Computed values

Ga2Al6N6AsP (Cm)
functional: hybrid DFT (HSE06)
remark: doubtful: it includes the strain energy of another functional's geometry
energy of mixing from GaAl3N3As and GaAl3N3P in the Pm structure: 1.259 meV/atom